Computed values

[RPBE] Zn substituting for Si at the (131) twin boundary in C54 TiSi2, one solute atom per 0.73 nm², with a the shortest axis and c the longest (remark: not checked against measurements): segregation energy from a substitutional site in bulk TiSi2 (negative if bound) (most stable site) = -0.46 eV